rVV10 gives Se substituting for Te (site 5 of 5) in Hf3STe5 (space group P3m1) (1 in 20) a density of states within about 0.4 eV of the Fermi level of 0.256 states/eV per atom.
r²SCAN+rVV10 predicts that hexagonal Hf₂S (dihafnium sulfide) (space group P6₃/mmc) has a density of states within about 0.4 eV of the Fermi level of 0.429 states/eV per atom.
PBEsol predicts that the neutral V_Sc defect in hexagonal ScRh₃B₄ (space group P6₃/m) (32-atom supercell) has a density of states within about 0.4 eV of the Fermi level of 0.279 states/eV per atom.
LDA predicts that the neutral V_Cr defect in cubic ScTaCr₄ (space group F4̄3m) (24-atom supercell) has a density of states within about 0.4 eV of the Fermi level of 0.972 states/eV per atom.
r2SCAN predicts that rhombohedral Ba₆Ga₅N (space group R3̄c) has a density of states within about 0.4 eV of the Fermi level of 0.453 states/eV per atom.
r²SCAN+SOC predicts that the Sn_Al defect in hexagonal LuIrAl (space group P6̄2m) (11.1% Sn doping) has a density of states within about 0.4 eV of the Fermi level of 0.493 states/eV per atom.
LDA gives 6R-tantalum diselenide (space group R3m) a density of states within about 0.4 eV of the Fermi level of 0.564 states/eV per atom.
r2SCAN gives TaFeGe (space group P-62m) (remark: doubtful: the cells may be in different spin or electronic states, so their differences needn't come from the stated change) a density of states within about 0.4 eV of the Fermi level of 0.686 states/eV per atom.
PBEsol gives the Cl_S defect (6-fold site) in hexagonal Ta₃S₄ (space group P6₃/m) (on 1 of 16 sublattice sites) a density of states within about 0.4 eV of the Fermi level of 0.349 states/eV per atom.
r²SCAN+SOC predicts that Ti2InN (space group P63/mmc) has a density of states within about 0.4 eV of the Fermi level of 0.508 states/eV per atom.
r2SCAN predicts that the neutral V_Rh defect in tetragonal MoRh₂Co (space group I4/mmm) (32-atom supercell) has a density of states within about 0.4 eV of the Fermi level of 0.725 states/eV per atom, a spin polarisation near the Fermi level of -18.14 %, a net spin moment of the cell of 16.01 μB and a largest spin moment on one atom of 1.938 μB.
optB88-vdW gives the neutral V_Hf defect (site 3 of 3) in hexagonal Hf₅MoN₆ (space group P6̄m2) (48-atom supercell) a density of states within about 0.4 eV of the Fermi level of 0.354 states/eV per atom.